Simulation summary

At the r2SCAN level, YMgPt2Ge2 [P-3m1, No. 164] shows an ε′(633 nm) of -2.7 and an optical dielectric constant (imaginary part, 633 nm) of 10.
At the r2SCAN+U level, Chinese blue (BaCuSi4O10) shows a magnetization of 0.051 T.